Calculated properties

According to PET-OMAD-S (machine-learned potential), the (10-11) surface of PtAg (space group R-3m) (7.2 Å film) has an E$_{surf}$ of 1.42 J/m2.
At the HSE06 level, Lu$_{2}$SnGeO$_{7}$ (space group Imma) (remark: doubtful: it includes the strain energy of another functional's geometry) shows an alloy formation enthalpy from the Fd-3m parent compounds Lu$_{2}$Sn$_{2}$O$_{7}$ and Lu$_{2}$Ge$_{2}$O$_{7}$ of 3.510 meV atom⁻¹.